| Compound | Space group | Case | Functional | Result |
|---|---|---|---|---|
| Pb4CGe3 | Amm2 | - | TPSS | density of states within about 0.2 eV of the Fermi level 0.264 states/eV per atom |
| C54 TiSi2 | Fddd | at 8 GPa | r2SCAN | density of states within about 0.2 eV of the Fermi level 0.327 states/eV per atom |
| tetragonal ordered Cd₁.₅Hg₁.₅P₂ | P4̄2m | - | r2SCAN | density of states within about 0.2 eV of the Fermi level 0.219 states/eV per atom |
| monoclinic NbPtSe₂Te₂ | P2/m | - | optB88-vdW | density of states within about 0.2 eV of the Fermi level 0.694 states/eV per atom |
| hexagonal MoTaS₂Se₂ | P6̄m2 | - | LDA | density of states within about 0.2 eV of the Fermi level 0.443 states/eV per atom |
| MnP-type PdSn | - | -0.5% isotropic strain within the (010) plane | PW91 | density of states within about 0.2 eV of the Fermi level 0.238 states/eV per atom |
| hexagonal tungsten phosphide (WP) | P6̄m2 | at the lattice parameters of NbP | PW91 | density of states within about 0.2 eV of the Fermi level 0.453 states/eV per atom; mean Fermi velocity 5.956 10⁵ m/s |
| 1T-TiSe2 | P-3m1 | at 1.5 GPa | LDA (VWN) | density of states within about 0.2 eV of the Fermi level 0.327 states/eV per atom; mean Fermi velocity 4.460 10⁵ m/s |
| B2 NiGa | Pm-3m | on the lattice of NiAl | PBEsol | density of states within about 0.2 eV of the Fermi level 0.425 states/eV per atom; mean Fermi velocity 7.372 10⁵ m/s; largest spin moment on one atom 0.000 μB |
| orthorhombic AgCuIn₂ | Pmm2 | P = 4 GPa | LDA | density of states within about 0.2 eV of the Fermi level 0.264 states/eV per atom; mean Fermi velocity 9.595 10⁵ m/s |
| tetragonal MnIrGa₂ | P4/mmm | - | PBE | density of states within about 0.2 eV of the Fermi level 0.374 states/eV per atom; mean Fermi velocity 5.652 10⁵ m/s; spin polarisation near the Fermi level -11.23 %; largest spin moment on one atom 2.399 μB |
| RuCo5 | C2/m | - | r2SCAN | density of states within about 0.2 eV of the Fermi level 0.775 states/eV per atom; spin polarisation near the Fermi level -46.67 %; largest spin moment on one atom 1.928 μB |